perovskite NiLuO3 in Pnma, no. 62, double counting: following, kelvin: 300
functional: r2SCAN+DMFT at 300 K
magnetic-ion PDOS normalized to the total DOS at the poorer DMFT gap edge (0 when the gap is absent or determined by a wide band): 11 %